| Compound | Case | Theory | Remark | Result |
|---|---|---|---|---|
| anatase TiO2(001) hydroxylated to 4.7 terminal OH groups/nm² | surface Ti atom (bonded to 6 O; 1.5 Å below the adsorbate-free surface's top heavy atom) beside intact adsorbed Hf(OMe)4, coverage 0.78 × 10¹⁴ cm⁻² | r²SCAN on r²SCAN+rVV10 geometries | the real surface's full reconstruction is left out | Bader charge on Ti in the ground state 2.33 e; net Bader charge of the core-ionized titanium atom, core-hole charge included 2.13 e |
| bare m-HfO2(-111) surface | Ti atom (in I3Ti; bonded to 3 I, and to 2 O of the surface) of reacted TiI4 (split into I3Ti (on Hf and O) and I (on Hf)), coverage 0.76 × 10¹⁴ cm⁻² | r²SCAN on r²SCAN+rVV10 geometries | other products may be lower; less sure, as electrons probably drifted into a level that the hole pulls down | net Bader charge of the core-ionized titanium atom, core-hole charge included 1.65 e; adsorbate's uptake of Bader electrons in response to core ionisation (overstates the charge transfer) 0.55 |